First-principles data

| Crystal | Symmetry | Case | expt. | Method | Remark | Result |
|---|---|---|---|---|---|---|
| tantala | Pbam | - | Ta2O5 (β): formation enthalpy = -489 kcal/mol (powder, 298.15 K, combustion bomb calorimetry) | r2SCAN | doubtful: it includes the strain energy of another functional's geometry | formation energy -2.96 eV per atom |
| KInSe2 | I-42d | - | - | PBE | - | lattice constant a 7.570 Å; lattice constant c 9.635 Å; density 3.751 g/cm³; mean distance to the nearest neighbour 2.794 Å; shortest distance from K to its first shell of neighbours 3.303 Å; longest distance from K to its first shell of neighbours 3.303 Å |
| Hf2ZrNbO8 | Pmm2 | - | - | PBEsol | - | volume 10.7 Å³ per atom |
| Sr2HfTiO6 | P4/mmm | -1% biaxial strain in the (100) plane | - | PBEsol | - | lattice constant c 3.978 Å; density 6.550 g/cm³; mean distance to the nearest neighbour 2.124 Å; shortest distance from Hf to its first shell of neighbours 1.989 Å; longest distance from Hf to its first shell of neighbours 2.044 Å; strain normal to the (100) plane 0.682 % |